In-Ga-Zn oxide (amorphous, 3:1:2 metal atomic ratio), O atom (bonded to 2 In and 2 Zn; to 2 In and 1 Zn without the defect; 3.93 Å from the defect) at interstitial H (charge +1; as a hydroxyl; nearest metals Zn at 2.3 Å, Zn at 2.3 Å, In at 2.6 Å, In at 2.9 Å and In at 3.0 Å) | LAK on r2SCAN geometries (remark: such values missed their lab check; a learned potential made the glass) | ¹⁷O C_Q -2.37 MHz
H-covered GaN(0001), reaction InCH3(g) + H* → InH(CH3)* (insertion in a surface bond) at a surface Ga atom, H on three top atoms in four, 1.05 nm² cell | rev-vdW-DF2//r2SCAN+rVV10 (remark: not checked against measurements) | adsorption energy before reaction, E(adsorbed) − E(separated) -1.98 eV
clean Co(0001), surface Co atom (bonded to 9 Co, and to Ru of the adsorbate; 0.1 Å below the adsorbate-free surface's top heavy atom) beside the adsorbed product of the step Ru(dmbd)(CO)3 → Ru(dmbd)(CO)2* + CO* (dmbd = 2,3-dimethylbutadiene), surface coverage 1.19 nm⁻² | RPBE ΔSCF on r2SCAN+rVV10 geometries (remark: its lab check passed, but had no case like this; the product may have lower forms; about the mean of a spin-split line) | Co 2p3/2 chemical shift referenced to the substrate's own Co 2p3/2 line -0.04 eV
clean beta-phase Mo2N(001) substrate after SiH2Cl2 adsorption, coverage 0.69 per nm², reacted: split into SiH (on Mo), H (on Mo) and 2 × Cl (on Mo), 1 Si-H and 2 Si-Cl bonds opened | r2SCAN+rVV10 (remark: this method missed its lab check; the surface is metastable, as it has a lower form; other products may be lower) | reactive chemisorption energy, gas-phase reference (negative = exothermic) -4.44 eV
AlN, boron-carbon pair (BAl–CN), global-minimum configuration found for each charge state | DFT-r2SCAN (remark: not checked against measurements) | minimum principal component of the elastic dipole tensor for q = 0 (positive = expansive) -11.8 eV | P2 (q = 0), elastic dipole tensor eigenvalue with P1 ≤ P2 ≤ P3 (positive for expansion) -7.0 eV | largest principal value of the elastic dipole tensor in charge state 0 (positive for lattice expansion) -5.5 eV
amorphous Ga2O3 after uptake of one water molecule (molecular, or dissociative to give two OH), at a site beside a void where it rests at charge 0 as two hydroxyls, with O bonded to Ga at 1.92 Å, Ga at 1.94 Å, and O bonded to Ga at 1.88 Å, Ga at 1.95 Å | HISS (remark: a learned potential made the glass; not checked against measurements, and a related check on crystals missed; one site in one model) | energy of two hydroxyls relative to the intact molecule -0.89 eV
CH3N adsorbed on Si-terminated MnP-type RhSi(011) (axes b < a < c) | rev-vdW-DF2 | q_ads (Bader) -1.01 e | adsorbate-induced work function change, one adsorbate per 1.58 nm² -0.15 eV | highest harmonic vibrational frequency of the adsorbate 2963 cm-1
gaseous HfBr(NMe2)⁻, doublet, anion of: bromo(dimethylamido)hafnium | ωB97X-D3(BJ) | zero point energy (ZPE) 2.205 eV
α-cristobalite SiO2(101) surface with a single-silanol density of 4.9 nm⁻², reaction O-SiCl3* + H → O-SiCl2* + HCl (ligand's removal by a hydrogen atom; following O-H* + SiCl4 → O-SiCl3* + HCl; the grafted Si is bonded to one O of the surface), 1.63 nm² slab cell | transition-state theory on HSE06-D3(BJ)//r2SCAN+rVV10 (remark: not checked against measurements) | common logarithm of the barrier-crossing frequency per free site, in s⁻¹, from the gas at 1 Torr and 100 °C -3.5 | common logarithm of the barrier-crossing frequency per free site, in s⁻¹, from the gas at 1 Torr and 200 °C -1.6 | common logarithm of the barrier-crossing frequency per free site, in s⁻¹, from the gas at 1 Torr and 300 °C -0.3 | common logarithm of the barrier-crossing frequency per free site, in s⁻¹, from the gas at 1 Torr and 400 °C 0.6
amorphous In-Ga-Zn oxide (In:Ga:Zn = 4:1:1), O atom (bonded to 2 In and 1 Ga; to 3 In and 1 Ga without the defect; 3.33 Å from the defect) at interstitial H (charge +1; as a hydroxyl; nearest metals Zn at 2.2 Å, Zn at 2.3 Å, In at 2.7 Å, In at 2.7 Å and In at 2.8 Å) | DFT-r2SCAN (remark: not checked against measurements; a learned potential made the glass; includes a lasting rearrangement of the glass; without the cell's charged background, about 0.2 eV higher per unit of positive charge; with the core hole its sign may differ) | initial-state O 1s core-level shift (CLS) from the mean O binding energy in the defect-free film 0.18 eV | initial-state contribution to the O 1s binding energy shift, referenced to the same atom with no defect present 0.20 eV
In-Ga-Zn oxide (amorphous, 1:3:2 metal atomic ratio), O atom (of a hydroxyl; neighbours Zn at 2.03 Å (which has 5 O), In at 2.11 Å (6 O), Zn at 2.23 Å (6 O); H at 0.967 Å; 0.97 Å from the defect) at interstitial H (charge +1; as a hydroxyl; nearest metals Zn at 2.4 Å, In at 2.4 Å, Zn at 2.5 Å, Zn at 2.7 Å and Zn at 2.7 Å) | r2SCAN ΔSCF (remark: a learned potential made the glass; without the cell's charged background, about 0.2 eV higher per unit of positive charge) | O 1s BE shift vs. mean O BE of the defect-free film 1.41 eV
bare RuAl(110) surface, C atom (in C2H7NSi; bonded to 3 H and N; one of 2 alike) of reacted SiH3(NMe2) (split into C2H7NSi (on Al and Ru) and 2 × H (on Ru)), surface coverage 1.00 nm⁻² | r2SCAN ΔSCF on r2SCAN+rVV10 geometries (remark: not checked against measurements; other products may be lower) | core-level C 1s binding-energy shift (relative to C bonded to 3 H and N in gaseous SiH3(NMe2), after adding the adsorbate-free surface's work function) -1.49 eV | initial-state part of the C 1s shift (relative to C bonded to 3 H and N in gaseous SiH3(NMe2), after adding the adsorbate-free surface's work function) 0.80 eV | final-state (screening) part of the C 1s shift (relative to C bonded to 3 H and N in gaseous SiH3(NMe2), after adding the adsorbate-free surface's work function) -2.29 eV
one Ti atom on free-standing graphene with a single C vacancy, at 4% biaxial tension | r2SCAN+rVV10 (remark: this method missed its lab check; the saddle is unconfirmed) | ETS (through-sheet penetration, free atom = 0) -5.80 eV | transition-state energy of through-layer migration, bulk titanium as reference -0.93 eV | saddle-point energy for permeation through the sheet, relative to an adatom on the pristine sheet -3.85 eV
clean W(110), HfCl4 adsorbed on a full inhibitor layer of tris(dimethylamino)(methyl)silane (bound by SiMe(NMe2)3 → SiC5H15N2* + C2H6N*; 1.3 per nm²), 1.48 nm² slab cell, gas phase at 10 Pa | transition-state theory on r2SCAN+rVV10 (remark: not checked against measurements; with estimated vibrations) | log10 of the equilibrium fractional coverage of the molecular (non-dissociated) precursor state at 250 °C, ignoring its reactions -8.9
the gas-phase reaction CH3CH2I → C2H5 + I | CCSD(T)//PBE0-D3(BJ) | ΔHr(T = 298 K) 231.8 kJ/mol
gas-phase reaction Si(CH3)3(OCH(CH2N(CH3)2)(CH3)) → CH3N(CH3)CH2CHCH2 + Si(CH3)3(OH) | transition-state theory on ωB97M(2)//PBE0-D3(BJ) with Lindemann falloff (remark: the same calculation in ωB97M-V missed its lab check on main-group rates) | log10 of the first-order rate constant in s⁻¹ at 300 °C under 100 Pa of N2 -10.4
gas-phase reaction AlH2Et → AlHEt + H | CCSD(T)//PBE0-D3(BJ) (remark: not checked against measurements) | reaction enthalpy for bond cleavage at 298 K 354.6 kJ/mol
(Zn, Si)-codoped w-GaN with Zn on 12.5% and Si on 12.5% of cation sites, zero stress, one Ga36Zn6Si6N48 SQS supercell, best unconstrained minimum-energy path found for switching 48 f.u. | r2SCAN+rVV10 (remark: not checked against measurements) | transition-state energy for polarization switching, relative to the initial polar state 103.4 meV per formula unit
SiO2 on the (0001) and (000-1) surfaces of 4H-SiC, interstitial H (charge -1; 1.7 Å into the amorphous SiO2 from the interface at the C face (000-1) of 4H-SiC; nearest its centre are H at 0.0 Å, Si at 1.5 Å and H at 2.3 Å) in a stack | PBEsol on HSE06 geometries (remark: atoms' shifts narrowly missed their lab check; one small model of the interface; atoms move off their sites) | initial-state Si 2p binding energy shift due to the defect, for a single atom 3.3 Å from the defect centre -0.40 eV | initial-state Si 2p binding energy shift due to the defect, for a single atom 3.4 Å from the defect centre -0.59 eV | initial-state C 1s binding energy shift due to the defect, for a single atom 3.4 Å from the defect centre -0.75 eV
gaseous SiCl3CH3 | ωB97X-D3(BJ) | total dipole moment 2.03 D
Ta [Im-3m], under a constant hydrostatic pressure of 8 GPa, in tension along [111], other stresses relaxed, stress and strain counted from the hydrostatic state | DFT-PBEsol (remark: past the first instability in r2SCAN) | true stress at 37.5% elongation 34.2 GPa | true stress at 40% elongation 32.3 GPa
the gas-phase dissociative electron attachment e⁻ + GeHF2 → GeHF + F⁻ | PBE0-D3(BJ)//ωB97X-D3(BJ) (remark: not checked against measurements) | 0 K thermochemical threshold energy 0.60 eV
polar orthorhombic (Pca21) HfO2 with Ce on 6.25% of the cation sites, stress-free, one quasi-random Hf30Ce2O64 cell, uniform polarization reversal with oxygen crossing the cation planes, through Pbcm | HSE06 on r2SCAN+rVV10 geometries (remark: not checked against measurements) | transition-state energy for polarization switching, relative to the initial polar state 194.2 meV per formula unit
*BHF2 → *BHF + *F over Rh(111) | RPBE//rev-vdW-DF2 (remark: only an estimate, as no saddle converged; a reactant or product has no intact minimum) | energy of the activated complex relative to the reactant in the gas phase 0.73 eV